First-principles data

Compound, System, Functional, Remark, Result
clean surface of InGaZnO4 in the amorphous phase, "Cl atom (bonded to Ga of the surface) of reacted SiH2Cl2 (split into ClH2Si (on O and Zn) and Cl (on Ga)), θ = 0.86 nm⁻²", PBEsol ΔSCF on r2SCAN+rVV10 geometries, "its lab check passed, but had no case like this; one small patch, and a learned potential made the glass; other products may be lower", "core-level Cl 2p3/2 binding energy (from the vacuum level of the adsorbate-free surface, calibrated to one measured line) 204.67 eV"
NbCl5 adsorbed on amorphous SiO2 with 4.1 OH per nm², "coverage 0.69 per nm², intact", HSE06-D3//r2SCAN+rVV10, "the same calculation in r2SCAN+rVV10 missed its lab check; one small patch, and a learned potential made the glass; the surface is metastable, as it has a lower form", adsorption energy (negative if bound) -1.13 eV
O atom at the [1-100]-axis symmetric tilt grain boundary on the (11-22) plane of hcp Ru, "Ru substitutional site, 1.3 Å off the boundary plane, 1 solute/0.95 nm²", r2SCAN, this method missed its lab check; the solute relaxes over 1 Å off that site, segregation energy from an interstitial site in bulk Ru (negative if bound) 0.47 eV
bare Mo(110), "reaction [C2H3O]* + Ru(EtCp)2 → EtCp* + [C2H3O]Ru(EtCp)* (Ru(EtCp)2 = bis(ethylcyclopentadienyl)ruthenium) at a full inhibitor layer of acetic acid (bound by AcOH → C2H3O* + O* + ½ H2; 3.9 per nm²), 1.54 nm² cell", r2SCAN+rVV10, "not checked against measurements; a product has no bond to the surface, and might desorb", reaction energy (from the separated reactants to the adsorbed products) 1.32 eV
benzaldehyde adsorbed on β-Si3N4(0001) with 6.0 NH2 and 6.0 NH per nm², "undissociated, 0.67 molecules/nm²", RPBE-D3//r2SCAN+rVV10, not checked against measurements, adsorption energy (negative if bound) -0.55 eV
amorphous In-Ga-Zn oxide (In:Ga:Zn = 3:1:2), "Zn atom (bonded to 5 O at 2.04 to 2.22 Å), defect-free, quenched sample 6", LAK on r2SCAN geometries, such values missed their lab check; a learned potential made the glass, quadrupole coupling C_Q of ⁶⁷Zn -6.9 MHz
Cp adsorbed on Rh(111) precovered with 4.0 CO per nm², 1.01 nm² cell, rev-vdW-DF2, this method missed its lab check on clean surfaces, formation energy (against CH4(g) and H2(g)) 3.32 eV; change in adsorption energy from the clean surface (positive if weaker) -0.28 eV
adsorbed AlF3 on Al/Rh-terminated RhAl(110), -, optB88-vdW//rev-vdW-DF2, the same calculation in rev-vdW-DF2 missed its lab check, "adsorption energy (negative if bound) -2.10 eV; formation energy (against Al(s), HF(g) and H2(g)) -6.17 eV"
P42/nmc tetragonal Hf0.5Zr0.5O2 containing 3.12% cerium on the metal sites, "fully relaxed, single Zr16Hf15CeO64 SQS", HSE06 on r2SCAN+rVV10 geometries, not checked against measurements, computed band gap (counting any defect levels) 4.35 eV
pair of neutral Sr and I atoms in vacuum, "head-on approach along the lowest potential curve found, at the stated c.m. energy", scalar-relativistic Hartree-Fock, not checked against measurements, distance of closest approach (at 1 eV) 2.295 Å; distance of closest approach (at 3 eV) 2.185 Å; distance of closest approach (at 10 eV) 1.956 Å; distance of closest approach (at 30 eV) 1.653 Å; distance of closest approach (at 100 eV) 1.278 Å; distance of closest approach (at 300 eV) 0.970 Å
clean CoSi2(111) surface with Si–Co–Si trilayer termination, "surface Si atom (bonded to 3 Co and 2 Si, and to Cl and Mo of the adsorbate; 0.1 Å above the adsorbate-free surface's top heavy atom) beside reacted MoCl5 (split into Cl3Mo (on Co and Si), Cl (on Co and Si) and Cl (on Si)), θ = 0.91 nm⁻²", r2SCAN on r2SCAN+rVV10 geometries, other products may be lower, "Bader charge of Si (ground state) 0.82 e; Bader charge of Si (with the core hole, counting its charge) -0.04 e"
"Hf0.5Zr0.5O2:Sr (Pca2₁, 6.25% cation-site substitution, 3.12% of O sites vacant for charge balance)", "zero stress, single Hf15Zr15Sr2O62 SQS, homogeneous polarization switching via Pbcm, O ions crossing the cation planes", LDA, not checked against measurements, "switching barrier 130.6 meV per formula unit; energy of the reversed state relative to the start, with the dopants left in place 0.4 meV per formula unit; spontaneous polarization (half the charge switched along c) 62.5 μC/cm²"